DFT results

According to r2SCAN, TiPN3 (C2/m) has an enthalpy of formation of -0.98 eV atom⁻¹.

According to r2SCAN, AuSe2Cl (Cmcm) (temperature: 300) has a Seebeck coefficient at zero doping and T = 300 K supported by both carrier scattering models of 2 μV/K.

At the an independent-particle absorption spectrum (r2SCAN, shifted to HSE06's gap) level, NaAg3O2 (Ibam) shows an IPA optical dielectric constant of 5.60, a zero-frequency birefringence at the independent-particle level of 0.096, a n(0) (IPA) of 2.37, a variation of the optical absorption onset with polarisation of 0.75 eV and a calculated optical absorption edge minus bandgap of 0.50 eV.

According to r2SCAN, RbAgBi2O4 (P-3m1) has a calculated energy gap of 1.13 eV.